First-principles data

We ran LDA (VWN) on PtTiTe₄ (P2/m, No. 10) (at 1.5 GPa) and found that its average DOS within approximately ±0.2 eV of the Fermi level is 0.651 states/eV per atom.